First-principles data

Task: estimate the r2SCAN+rVV10 result for the band of the rock of CH3 bonded to Si (the highest in wavenumber of 3 such; 3 modes per cell) at the reacting site after the step Si-H* + SiMe3Cl → Si-SiMe3* + HCl on H-terminated Si(100)-(2×1) (one H per dimer atom) (1.2 nm² surface cell) (remark: the product may have lower forms).
Answer: harmonic wavenumber (intensity-weighted mean) 849 cm-1 and harmonic wavenumber with D in place of H 713 cm-1

Q: What does rev-vdW-DF2//r2SCAN+rVV10 give for HfCl4 adsorbed on 4H-SiC(0001) with 1 ML of OH (one atop each surface Si) (surface cell area 0.98 nm²) (remark: not checked against measurements; on the hexagonally stacked one of this polytype's two terraces)?
A: The molecular adsorption energy (negative if bound) is -0.83 eV.